crystal & space group & theory & B$_{0}$ [GPa] \\
\hline
CrRhTi$_{2}$ & #123 & DFT (LDA) & 213 \\
Ir$_{8}$RhTi$_{3}$ & #10 & PET-OMat-S (machine-learned potential) & 280 \\
Sr4Cu3Pd & Pm & PET-MAD-S 1.6 (machine-learned potential) & 29 \\
Ge$_{2}$PdSrZn & #119 & DFT (PBEsol) & 80 \\
YInGaN3 & P21 & PET-OMat-S+D3(BJ) (machine-learned potential) & 133 \\
CsRbTlBi & Imm2 & DFT (PBEsol) & 12 \\
AgMgPdZr & #216 & DFT (PBEsol) & 119 \\
AlZr$_{4}$ & #87 & MACE-MPA-0 (machine-learned potential) & 102 \\
AlInMg$_{4}$Pt$_{2}$ & #187 & DFT (PBEsol) & 93 \\
PdSSe & #198 & MACE-MPA-0 (machine-learned potential) & 69 \\
BaFeCoP2 & I-4m2 & PET-OMat-S (machine-learned potential) & 85 \\
GeO$_{8}$SiSr$_{4}$ & #65 & MACE-MPA-0 (machine-learned potential) & 122 \\